cobalt (No. 194) (fully relaxed (11-22)[11-2-3] shear deformation) was studied in DFT (PBEsol), where its length of the most stretched Co–Co bond at 11.2% shear strain equals 2.638 Å, its length of the most stretched Co–Co bond at 12.2% shear strain equals 2.661 Å and its length of the most stretched Co–Co bond at 14% shear strain equals 2.702 Å.